At the PBEsol level, tetragonal Nb4N3 (under an applied pressure of 4 GPa) shows a density of states within about 0.2 eV of the Fermi level of 0.394 states/eV per atom.